copper neptunium sulfide CuNpS2 (space group P21/c, no. 14)
functional: DFT (r2SCAN)
bulk modulus: 78 GPa

erbium iron germanide Er2FeGe4 (space group Amm2, no. 38)
functional: r2SCAN, with independent particles
365 nm k value of the film: 2.73
optical constant n of the film at a wavelength of 365 nm: 2.82

scandium cadmium oxide Sc9Cd3O2 (space group P-3m1, no. 164)
functional: DFT (r2SCAN)
remark: the magnetic order is undecided
maximum atomic magnetic moment μ_max: 0.14 Bohr magnetons
Js: 0.08 T
magnitude of the spin polarisation P at the Fermi energy: 31 %
min(E_non-FM) − EFM: 2 meV per magnetic atom

calcium manganese tin oxide CaMnSnO4 (space group Imma, no. 74), (1 0 3) surface
functional: r2SCAN+U
surface formation energy: 1.0 J/m²

(11-28) Ba2Zn2Sb2O surface (space group P63/mmc, no. 194)
functional: DFT (r2SCAN)
surface formation energy: 0.7 J/m²

W-Rh-Zn compound WRh2Zn (space group Fm-3m, no. 225)
functional: DFT-PBEsol
D_calc: 13.42 g cm⁻³
formation energy with respect to competing phases: 256 meV/atom
N(EF): 1.21 per eV per atom

lithium scandium silicide LiScSi2 (space group Pnma, no. 62)
functional: DFT (r2SCAN)
magnetic moment per atom: 0.0 μ_B/atom

Ga5P3Te3 (space group Pmm2)
functional: hybrid DFT (HSE06)
remark: k-mesh untested
a-axis lattice thermal conductivity at 300 K (BTE, HSE06): 10.59 W/mK
lattice thermal conductivity along the b axis at 300 K from the Boltzmann transport equation with HSE06: 3.32 W/mK
lattice thermal conductivity along the c axis at 300 K (BTE, HSE06): 3.80 W/mK
average isotopically pure lattice thermal conductivity at 300 K (BTE, HSE06): 6.18 W/mK
largest principal value of the lattice thermal conductivity tensor at 300 K (HSE06, phonon BTE): 10.59 W/mK

cadmium zinc selenide CdZn2Se3 (space group Imm2, no. 44)
functional: G₀W₀@r2SCAN (with r2SCAN's spin-orbit coupling added)
smallest direct bandgap in single-shot GW (G₀W₀) with spin–orbit effects: 2.15 eV
calculated ΔEg (direct minus fundamental, SOC-corrected G0W0): 0.00 eV

Th6NiC4 (space group Cmcm)
functional: DFT (r2SCAN)
ρ(300 K): 114 micro-ohm cm

orthorhombic Tb2TiO5
functional: r2SCANh
remark: 4f levels left out
calculated electronic band gap: 4.9 eV

Mn-Fe compound Mn13Fe2 (space group P-1, no. 2)
functional: DFT (r2SCAN)
G-modulus: 60 GPa
E: 146 GPa

CsNdHgTe3 (space group Cmcm)
functional: r2SCAN+rVV10
bulk modulus: 21 GPa

kusachiite (copper bismuth oxide)
functional: Meep, on r2SCAN with the gap of HSE06
WGP extinction ratio at 365 nm: 4.1 dB
wire grid polarizer transmission (365 nm): 88 %

sodium bismuth oxide NaBiO2 (space group C2/c, no. 15)
functional: Boltzmann equation in r2SCAN
mean relative phonon linewidth at 300 K (BTE, r2SCAN): 10.27 %

orthorhombic ZnSiN2 (space group Pna21)
functional: r2SCAN, static, by perturbation theory
maximum static SHG coefficient for parallel polarizations: 2.35 pm/V
powder-averaged static SHG coefficient: 1.672 pm/V

magnesium perchlorate (space group P21/c, no. 14)
functional: r2SCAN+rVV10, averaged at 300 K
avg. mh*: 5.70 m0

lanthanum bismuth selenide La4Bi3Se (space group P2/c, no. 13)
functional: r2SCAN+rVV10
E_f: -1.5 eV per atom

Cu2SnSe2S (space group Cc, no. 9), temperature: 300
functional: DFT (r2SCAN)
r2SCAN BTE 4ph share of heat-carrying phonon scattering at T = 300 K: 17.7 %
cutoff MFP giving half of the total lattice thermal conductivity at 300 K by the BTE with the r2SCAN meta-GGA: 247.4 nm

LaPtSn (space group P-62m)
functional: DFT-PBEsol
bulk modulus: 106 GPa

Ni-Pd-Sn compound NiPdSn4 (space group P4/mmm, no. 123)
functional: DFT (r2SCAN)
D_calc: 8.28 g cm⁻³
formation energy with respect to competing phases: 14 meV/atom
E_coh per atom: 3.86 eV per atom
N(EF): 0.37 per eV per atom

Nb-Cu compound Nb2Cu (space group P4/nmm, no. 129)
functional: DFT (r2SCAN)
electrical resistivity of a square nanowire 8 nm wide at 300 K (r2SCAN, with any SOC correction): 35.0 micro-ohm cm
τ_Drude (300 K, r2SCAN, SOC-corrected where applicable): 7.8 fs
phonon contribution to the resistivity at 77 K from Ziman's formula with the r2SCAN functional and any spin-orbit coupling (SOC) correction: 4.21 micro-ohm cm
plasma frequency (r2SCAN, with any SOC correction): 4.95 eV
d ln ρe-ph/dT at T = 300 K (r2SCAN, SOC-corrected where applicable): 0.359 % per K
resistivity anisotropy ρ_max/ρ_min: 1.42

calcium niobium oxide Ca4Nb25O40 (space group P2/m, no. 10)
functional: r2SCAN, for the best-conducting or the mean polarisation
remark: above a zero of ε1 at 0.56 eV that is too damped to count
lowest plasmon excitation energy (polarization-averaged or polarized along the best-conducting direction): 3.02 eV

n = 3 Ruddlesden–Popper Sr4Ti3O10
functional: Slack's formula on r2SCAN's elastic constants
lattice thermal conductivity at 300 K from the Slack model: 16.2 W/mK

MgGa2Se2S2 (space group R-3m, no. 166)
functional: r2SCAN+rVV10
highest principal lattice thermal conductivity (LTC) at 300 K from an r2SCAN phonon BTE calculation: 18.73 W/mK

ytterbium(II) fluoride (space group P42/mnm, no. 136)
functional: hybrid DFT (HSE06)
calculated electronic band gap: 1.4 eV

YCo2B2 (space group I4/mmm), (116) surface, no spin
functional: DFT (r2SCAN)
E_vac − EF: 3.7 eV

Ti-Ta-Os compound TiTaOs2 (space group Fm-3m, no. 225)
functional: DFT (r2SCAN)
G-modulus: 120 GPa
E: 315 GPa

tantalum nickel germanide TaNiGe (space group Pnma, no. 62)
functional: r2SCAN+rVV10
bulk modulus: 224 GPa

sodalite-type tetracalcium trialuminate
functional: r2SCAN, of the electrons alone, at long wavelengths
linear birefringence: 0.000
refraction index: 1.612

bismuth indium telluride BiIn3Te2 (space group I4/mmm, no. 139), (2 1 1) surface
functional: r2SCAN+rVV10
surface formation energy: 0.5 J/m²

Sc5Se5S (space group C2/m, no. 12)
functional: r2SCAN, with independent particles
365 nm k value of the film: 1.19
optical constant n of the film at a wavelength of 365 nm: 2.78